Simulation summary

Calculations on the surface reaction SiH₂I₂* → SiH₂I* + I* over PtSi(011), Si-terminated, axes b < a < c, with a preadsorbed Pt density of 17.7 per nm² (periodic surface cell of 1.58 square nanometres) with rev-vdW-DF2 (remark: this method missed its lab check on clean surfaces' barriers; an adsorbed state may be short-lived; it may split as it lands; the saddle is mainly another motion than the bond's breaking; further bonds break past the saddle) yield an activation energy from the adsorbed reactant of 0.14 eV. Calculations on the step 1,3-cyclohexadiene* → cyclo[CH₂CHCHCHCHCH]* + H* on Mo(110) bearing a precoverage of 1.8 CH₂CHCHCH₂ per nm² (1.12 nm² cell, chd: 1,3-cyclohexadiene) with optB88-vdW//rev-vdW-DF2 (remark: the same calculation in rev-vdW-DF2 missed its lab check on clean surfaces' barriers; the layer has a lower arrangement that the search missed) yield an activation energy from the adsorbed reactant of 0.23 eV and a change in transition-state energy from the clean surface, with both energies relative to the gas of 0.12 eV. With rev-vdW-DF2, we obtain for the reaction MoO2Br2* → MoO2Br* + Br* on Mo/Si-terminated tetragonal MoSi2(110) (remark: this method missed its lab check; it probably has a faster way to split) an activation energy from the adsorbed reactant of 0.20 eV and a TS energy vs. gas-phase reactant of -3.77 eV. With optB88-vdW//rev-vdW-DF2, we obtain for the surface step Al(N(CH₃)₂)(C₂H₅)₂* → Al(C₂H₅)₂* + N(CH₃)₂* on ZrAl₃(110) (D023 structure, Al-terminated) (remark: the same calculation in rev-vdW-DF2 missed its lab check; a stray imaginary mode, so a lower structure may lie near; a reactant or product has no intact minimum; further bonds break past the saddle) an activation energy from the adsorbed reactant of 0.62 eV and a TS energy vs. gas-phase reactant of -1.51 eV. With r2SCAN+rVV10//rev-vdW-DF2, we obtain for CoH(PF₃)₄* → Co(PF₃)₄* + H* on P-precovered Co/Si-terminated CoSi(100) (5.1 P/nm²) (periodic surface cell of 1.56 square nanometres) (remark: the same calculation in rev-vdW-DF2 missed its lab check on clean surfaces' barriers; the slab's lower magnetic state isn't used) an activation energy from the adsorbed reactant of 1.08 eV and a TS energy vs. gas-phase reactant of 0.47 eV. With optB88-vdW//rev-vdW-DF2, we obtain for the reaction Al(CH2CHCH2)(N(CH3)2)* → Al(N(CH3)2)* + CH2CHCH2* on Al-terminated Ni2Al3(10-11) (remark: the same calculation in rev-vdW-DF2 missed its lab check; the barrier may be too low, as DFT didn't follow the whole path) an activation energy from the adsorbed reactant of 1.02 eV. With r2SCAN+rVV10//rev-vdW-DF2, we obtain for the reaction Ni(tmeda)Cl2* → Ni(CH3N(CH2)CH2CH2N(CH3)CH3)Cl2* + H* on Al/Ni-terminated NiAl(110) precovered with 3.0 CH3CH(CH2)CH3 per nm² (1.64 nm² cell, tmeda: tetramethylethylenediamine) (remark: the same calculation in rev-vdW-DF2 missed its lab check on clean surfaces' barriers; the barrier may be far too high, as the path may not begin at the reactant's lowest pose; the barrier may be too low, as DFT didn't follow the whole path; may be bound too weakly, as this method favours another spin) an activation energy from the adsorbed reactant of 1.58 eV, a TS energy vs. gas-phase reactant of 0.71 eV and a change in transition-state energy from the clean surface, with both energies relative to the gas of 0.85 eV. With RPBE//rev-vdW-DF2, we obtain for CH₃CH(CH₃)OH* dissociation to CH₃C(CH₃)OH* and H* on the Ir(111) surface with 1.9 preadsorbed EtCp ligands per nm² (periodic surface cell of 1.61 square nanometres) an activation energy from the adsorbed reactant of 1.02 eV. With RPBE//rev-vdW-DF2, we obtain for the reaction Ru(acac)3* → Ru(acac)2* + acac* on Al/Ru-terminated RuAl(110) (acac: acetylacetonate) an activation energy from the adsorbed reactant of 0.23 eV and a TS energy vs. gas-phase reactant of 0.24 eV. Calculations on the reaction chd* → cyclo[CH2CHCHCHCHCH]* + H* on Ru(0001) precovered with 4.9 C2H5 per nm² (1.02 nm² cell, chd: 1,3-cyclohexadiene) with optB88-vdW//rev-vdW-DF2 (remark: the same calculation in rev-vdW-DF2 missed its lab check on clean surfaces' barriers; the layer has a lower arrangement that the search missed; the layer rearranges into a higher form than its reference, and a lower one may exist; the search may have missed a lower arrangement of the layer) yield an activation energy from the adsorbed reactant of 0.43 eV and a change in transition-state energy from the clean surface, with both energies relative to the gas of 1.80 eV. With optB88-vdW//rev-vdW-DF2, we obtain for the reaction HCHO* → CH2* + O* on Rh(100) (remark: the same calculation in rev-vdW-DF2 missed its lab check) an activation energy from the adsorbed reactant of 1.03 eV and a TS energy vs. gas-phase reactant of -0.40 eV. With r2SCAN+rVV10//rev-vdW-DF2, we obtain for SiH₄* → SiH₃* + H* on F-precovered, Si-terminated Mo₃Si(110) (17.7 F/nm²) (periodic surface cell of 1.35 square nanometres) (remark: the same calculation in rev-vdW-DF2 missed its lab check on clean surfaces' barriers; the surface itself rearranges; it may split as it lands; the barrier may be too high, as the path starts above the reactants' lowest state; the layer rearranges into a higher form than its reference, and a lower one may exist) an activation energy from the adsorbed reactant of 2.35 eV.